Calculated properties

SevenNet-l3i5 (machine-learned potential) predicts that a neutral Y vacancy in LiYCu4 (#216) (24-atom cell, μi = μi(pure element)) has a formation enthalpy of 1.7 eV. PBE predicts that a neutral Nb-on-Li antisite (site 1 of 2) in ordered LiTa0.5Nb0.5O3 (#146) (40-atom cell, μi = μi(pure element)) has a formation enthalpy of 3.1 eV.